DFT results

Task: estimate the HSE06 result for SrMgInZn (R3m).
Answer: V/N 28.2 Å³ per atom